DFT results

Task: estimate the SevenNet-0 (machine-learned potential) result for LaLuAl2O6 (R32).
Answer: formation energy -3.32 eV/atom

Task: estimate the SCAN result for an ultrathin sheet of CrWO6 (remark: doubtful: it includes the strain energy of another functional's geometry).
Answer: formation energy -1.84 eV/atom

Q: What does DFT-PBEsol give for Li2NbBiO6 (R-3)?
A: The formation energy is -1.91 eV/atom.

Task: estimate the PET-OMat-S (machine-learned potential) result for Pt2FeCrP2 (P-62m, #189).
Answer: formation energy -0.27 eV/atom

Task: estimate the DFT-PBE result for Ni20Ti3B6 (Fm-3m, #225).
Answer: formation energy -0.43 eV/atom

Q: What does MACE-MPA-0 (machine-learned potential) give for Ni7Cu (Fm-3m, #225)?
A: The formation energy is 0.02 eV/atom.

Q: What does optB88-vdW give for ZrNb5N6 (C2/m) (remark: doubtful: it includes the strain energy of another functional's geometry)?
A: The formation energy is -1.28 eV/atom.

Task: estimate the DFT-PBE result for MoVHf2Si4 (Pmmm, #47).
Answer: formation energy -0.25 eV/atom

Q: What does DFT-PBEsol give for B5N3As2 (R3m, #160)?
A: The formation energy is -0.14 eV/atom.

Task: estimate the DFT (r2SCAN) result for In2NSb (P3m1, #156).
Answer: formation energy 0.12 eV/atom

Q: What does PET-OMat-S (machine-learned potential) give for AlB2As3 (Cmcm) (remark: doubtful: it includes the strain energy of another functional's geometry)?
A: The formation energy is 0.43 eV/atom.

Task: estimate the DFT-PBEsol result for GeSiC2 (P-4m2, #115).
Answer: formation energy 0.05 eV/atom

Q: What does MACE-MPA-0 (machine-learned potential) give for GeSi7C8 (P3m1)?
A: The formation energy is -0.18 eV/atom.

Q: What does DFT-PBEsol give for In3Pt2 (P-3m1, #164) (remark: doubtful: it includes the strain energy of another functional's geometry)?
A: The formation energy is -0.48 eV/atom.

Measurements on TiN (Fm-3m) find a formation enthalpy of -80.5 kcal/mol (face-centred cubic).
Task: estimate the SCAN result for osbornite (titanium(III) nitride).
Answer: formation energy -1.99 eV/atom

Q: What does DFT (LDA) give for AlInSc2N4 (P2/m, #10)?
A: The formation energy is -1.45 eV/atom.